When rhombohedral Ge₃SeSn₂Te₄ (space group R3m, no. 160) is calculated with rev-vdW-DF2, the atomic volume is 29.7 Å^3/atom. When trigonal Eu₂O₂Se (space group P3̄m1, no. 164) is calculated with HSE06, the atomic volume is 18.2 Å^3/atom.